Computed values

Q: What does r²SCAN give for 1T-ZrTe<sub>2</sub> (+3% uniaxial strain along [11-20], other dimensions held)?
A: The DOS within ~0.2 eV of E<sub>F</sub> is 0.182 states/eV per atom and the mean magnitude of the group velocity on the Fermi surface is 3.479 10⁵ m/s.

Q: What does r²SCAN give for NbScC<sub>2</sub> (No. 166) (on the lattice of TiNbC2)?
A: The DOS within ~0.2 eV of E<sub>F</sub> is 0.132 states/eV per atom, the unscreened plasma energy averaged over polarisation directions is 3.445 eV, the intraband plasma energy for polarisation parallel to the basal plane is 3.427 eV, the c-axis Drude plasma frequency is 3.481 eV, the orientation-averaged ρλ product is 27.26 10⁻¹⁶ Ω m² and the basal-plane resistivity scaling figure of merit (ρ<sub>0λ</sub>) is 28.15 10⁻¹⁶ Ω m².

Task: estimate the LDA (VWN) result for Cu<sub>4</sub>PtNb (No. 216).
Answer: DOS within ~0.2 eV of E<sub>F</sub> 0.601 states/eV per atom

Task: estimate the HSE result for Cu<sub>3</sub>HgPd<sub>2</sub> (No. 123).
Answer: DOS within ~0.2 eV of E<sub>F</sub> 0.220 states/eV per atom

Q: What does HSE give for InAu<sub>2</sub>Ta<sub>2</sub> (No. 139) (on the lattice of Ta2Rh2In)?
A: The DOS within ~0.2 eV of E<sub>F</sub> is 0.514 states/eV per atom.

Task: estimate the GGA-PBEsol result for Ti<sub>2</sub>S (No. 194).
Answer: DOS within ~0.2 eV of E<sub>F</sub> 0.702 states/eV per atom

Task: estimate the rVV10 result for Pt<sub>3</sub>SeS<sub>3</sub>Te<sub>2</sub> (No. 156) (+2.4% biaxial strain in the (0001) plane, other dimensions held).
Answer: DOS within ~0.2 eV of E<sub>F</sub> 0.431 states/eV per atom, elastic strain energy 15.71 meV per atom and half-trace of the in-plane stress tensor (compression negative) 4.589 GPa

Q: What does rev-vdW-DF2 give for Al<sub>2</sub>InZr (No. 119)?
A: The DOS within ~0.2 eV of E<sub>F</sub> is 0.332 states/eV per atom and the mean magnitude of the group velocity on the Fermi surface is 6.314 10⁵ m/s.

Task: estimate the HSE result for Ga<sub>3</sub>Ru<sub>2</sub>Y (No. 191).
Answer: DOS within ~0.2 eV of E<sub>F</sub> 0.801 states/eV per atom

Q: What does SOGGA give for ZnNiY<sub>2</sub> (No. 225)?
A: The DOS within ~0.2 eV of E<sub>F</sub> is 0.591 states/eV per atom, the mean magnitude of the group velocity on the Fermi surface is 4.370 10⁵ m/s, the Hill shear modulus is 37.47 GPa, the polycrystalline Young's modulus (Hill) is 97.27 GPa, the elastic tensor component C<sub>11</sub> is 128.7 GPa and the elastic tensor component C<sub>12</sub> is 55.99 GPa.

Q: What does GGA-PBEsol give for Ga<sub>2</sub>NbMg (No. 123)?
A: The DOS within ~0.2 eV of E<sub>F</sub> is 0.541 states/eV per atom, the mean magnitude of the group velocity on the Fermi surface is 5.214 10⁵ m/s, the Hill shear modulus is 55.73 GPa, the polycrystalline Young's modulus (Hill) is 142.8 GPa, the elastic tensor component C<sub>11</sub> is 151.6 GPa and the elastic tensor component C<sub>12</sub> is 76.21 GPa.

Task: estimate the GGA-PBEsol result for VAl (Cmmm).
Answer: DOS within ~0.2 eV of E<sub>F</sub> 0.625 states/eV per atom, mean magnitude of the group velocity on the Fermi surface 3.674 10⁵ m/s, Hill shear modulus 84.98 GPa, polycrystalline Young's modulus (Hill) 215.3 GPa, Poisson's ratio from the Hill-averaged bulk and shear moduli 0.267 and longitudinal acoustic velocity (polycrystalline average) 7.565 km/s